DFT results

1. Ca3La3Pb2 [R-3m]: r²SCAN electronic DOS in a window of about ±0.4 eV centered on the Fermi energy 0.757 states/eV per atom
2. Si3GeSn2 [P3m1]: LDA electronic DOS in a window of about ±0.4 eV centered on the Fermi energy 0.073 states/eV per atom
3. HfMoN2 [P3m1], Zr substituting for Hf, 1 in 9: GGA-PBEsol electronic DOS in a window of about ±0.4 eV centered on the Fermi energy 0.542 states/eV per atom
4. Nb2CSn MAX phase [P63/mmc]: r²SCAN electronic DOS in a window of about ±0.4 eV centered on the Fermi energy 0.469 states/eV per atom
5. HfTaTi2Ge4Si4 [C222]: SCAN electronic DOS in a window of about ±0.4 eV centered on the Fermi energy 0.265 states/eV per atom
6. TiVCN [R3m], H_i[0] defect, 28-atom supercell: optB86b-vdW electronic DOS in a window of about ±0.4 eV centered on the Fermi energy 0.437 states/eV per atom
7. MoSi3C4 [P3m1], V_Mo[0] defect, 32-atom supercell: LAK (remark: doubtful: the average over energy may be far from the value at the Fermi level itself, and can even change the other way) electronic DOS in a window of about ±0.4 eV centered on the Fermi energy 0.209 states/eV per atom
8. SnGe7C4 [Cm], P_Ge defect (site 1 of 7), 1/21 substitution: r²SCAN+D3(BJ) electronic DOS in a window of about ±0.4 eV centered on the Fermi energy 0.173 states/eV per atom
9. NiCuAl [P3m1], neutral Al-on-Cu antisite, 27-atom cell: GGA-PBE electronic DOS in a window of about ±0.4 eV centered on the Fermi energy 0.590 states/eV per atom
10. hexagonal Laves phase Be2Mo, V_Mo[0] defect, 36-atom supercell: r²SCAN electronic DOS in a window of about ±0.4 eV centered on the Fermi energy 0.282 states/eV per atom
11. Li2AgAl [F-43m], Zn_Al defect, 1/8 substitution: GGA-PBEsol electronic DOS in a window of about ±0.4 eV centered on the Fermi energy 0.331 states/eV per atom
12. BaFe2Se3 [Cmcm], V_Ba[0] defect, 24-atom supercell: GGA-PBE electronic DOS in a window of about ±0.4 eV centered on the Fermi energy 0.683 states/eV per atom
13. Mg2AlIn [P2/m], Sn_Al defect, 1/8 substitution: GGA-PBEsol electronic DOS in a window of about ±0.4 eV centered on the Fermi energy 0.414 states/eV per atom
14. Hf6CN3 [Pm]: r²SCAN electronic DOS in a window of about ±0.4 eV centered on the Fermi energy 0.376 states/eV per atom
15. A15 Mo3Ga [Pm-3n]: r²SCAN electronic DOS in a window of about ±0.4 eV centered on the Fermi energy 0.424 states/eV per atom
16. NbWS4 [Pmma]: r²SCAN+D3(BJ) electronic DOS in a window of about ±0.4 eV centered on the Fermi energy 0.437 states/eV per atom
17. Ti2Ag [I4/mmm], Au_Ag defect, 1/9 substitution: GGA-PBEsol electronic DOS in a window of about ±0.4 eV centered on the Fermi energy 0.750 states/eV per atom
18. YCuAsP [P4/nmm]: r²SCAN electronic DOS in a window of about ±0.4 eV centered on the Fermi energy 0.183 states/eV per atom
19. Si6CGe5 [P3m1], V_Si[0] defect (site 6 of 6), 36-atom supercell: GFN1-xTB (tight binding) electronic DOS in a window of about ±0.4 eV centered on the Fermi energy 0.234 states/eV per atom
20. TiNbRu4Al2 [R-3m]: r²SCAN+SOC (remark: doubtful) electronic DOS in a window of about ±0.4 eV centered on the Fermi energy 0.443 states/eV per atom
21. GeSi4C4Sn [Cm], C_i[0] defect, 30-atom supercell: BLYP (remark: doubtful: the average over energy may be far from the value at the Fermi level itself, and can even change the other way) electronic DOS in a window of about ±0.4 eV centered on the Fermi energy 0.040 states/eV per atom
22. Hf2Ta2NbC5 [R-3m]: GGA-PBEsol electronic DOS in a window of about ±0.4 eV centered on the Fermi energy 0.270 states/eV per atom
23. C15 HfV2: GGA-PBEsol (remark: doubtful) electronic DOS in a window of about ±0.4 eV centered on the Fermi energy 1.790 states/eV per atom
24. Hf2CSn MAX phase [P63/mmc], V_Hf[0] defect, 32-atom supercell: GGA-PBEsol electronic DOS in a window of about ±0.4 eV centered on the Fermi energy 0.305 states/eV per atom
25. CrB-type calcium monosilicide: r²SCAN electronic DOS in a window of about ±0.4 eV centered on the Fermi energy 0.354 states/eV per atom
26. C3GeSi6 [Cm], Ga substituting for C (site 1 of 3), 1 in 9: GGA-PBE electronic DOS in a window of about ±0.4 eV centered on the Fermi energy 0.149 states/eV per atom
27. rock-salt cadmium oxide, V_Cd[0] defect, 32-atom supercell: LDA (remark: doubtful: the average over energy may be far from the value at the Fermi level itself, and can even change the other way) electronic DOS in a window of about ±0.4 eV centered on the Fermi energy 0.321 states/eV per atom
28. copper diselenide [Pnnm], In_Cu defect, 1/8 substitution: GGA-PBE electronic DOS in a window of about ±0.4 eV centered on the Fermi energy 0.417 states/eV per atom
29. InGaNAs [R3m]: PBE+D3 electronic DOS in a window of about ±0.4 eV centered on the Fermi energy 0.309 states/eV per atom
30. MoTaS2Se2 [P-6m2], As_S defect, 1/8 substitution: PBE+D3(BJ) electronic DOS in a window of about ±0.4 eV centered on the Fermi energy 0.414 states/eV per atom
31. Ta2Nb2AsP3 [Pmm2], Si_P defect (next to 6 Nb), doped with 16.7% silicon: r²SCAN (remark: doubtful) electronic DOS in a window of about ±0.4 eV centered on the Fermi energy 0.303 states/eV per atom
32. InGaAsSb [R3m], Cd_Ga defect, 1/7 substitution: r²SCAN+rVV10 electronic DOS in a window of about ±0.4 eV centered on the Fermi energy 0.124 states/eV per atom